Simulation summary

Q: What does SevenNet-l3i5 (machine-learned potential) give for MnCoZn4 in P4/mmm (remark: doubtful: it relaxed to a cell whose proportions differ from the given one's by over 8%)?
A: The lowest optical phonon at the zone centre (negative if imaginary) is 23.12 cm⁻¹.

Task: estimate the HSE03 result for YSAt in P21/m (on the lattice of BiSAt).
Answer: calculated smallest direct gap 3.717 eV

Q: What does SG4 give for Pd2Mg3 in P-3m1?
A: The formation energy is -0.5 eV per atom.

Task: estimate the r²SCAN result for CrGeF6 in R-3 (remark: doubtful).
Answer: hole mass (harmonic mean over directions) 6.061 m_e

Task: estimate the r2SCAN+SOC result for TiPt6Si4 in P-6m2.
Answer: density of states within about 0.4 eV of the Fermi level 0.422 states/eV per atom

Task: estimate the GGA-PBEsol result for Cu2HgSiSe4 in I-42m (-3% biaxial strain in the (001) plane) (remark: without LO-TO splitting).
Answer: highest zone-center phonon frequency 414 cm⁻¹

Q: What does GGA-PBEsol give for NaO in P-6m2?
A: The highest zone-centre vibration of the computed cell is 779.6 cm⁻¹.

Task: estimate the r2SCAN+D3(BJ)-ATM result for KAlGeO4 in I-4 (on the lattice of KAlSiO4).
Answer: lowest optical phonon at the zone centre (negative if imaginary) 105.0 cm⁻¹, mean electronic relative permittivity 2.468, long-wavelength refractive index (mean over directions) 1.571 and birefringence (extraordinary less ordinary index) -0.009

Q: What does revTPSS give for Nb3Ru in Pm-3n?
A: The calculated band gap is 0.0 eV.

Task: estimate the GGA-PBEsol result for ZnAlBO4 in I-4 (-0.8% biaxial strain in the (001) plane).
Answer: calculated smallest direct gap 4.391 eV

Task: estimate the HSE result for gupeiite (Fe3Si) (-2.4% uniaxial strain along [001]).
Answer: lowest optical phonon at the zone centre (negative if imaginary) 41.24 cm⁻¹

Q: What does HSEsol+SOC give for purple plague (AuAl2) in Fm-3m (-0.5% biaxial strain in the (111) plane)?
A: The lowest optical phonon at the zone centre (negative if imaginary) is 238.5 cm⁻¹.

Q: What does GGA-PBEsol give for NaZrAsO5 in C2/c (remark: doubtful)?
A: The hole mass (harmonic mean over directions) is 0.822 m_e.

Task: estimate the DD-RSH-CAM result for BaMg3Te4 in P6_3/mmc.
Answer: calculated band gap 1.5 eV

Q: What does r²SCAN give for Mo2InC in P-6m2?
A: The formation energy is 0.1 eV per atom.

Task: estimate the TM result for ordered Hg0.25Mg0.75Se in Amm2.
Answer: volume 27 Å³ per atom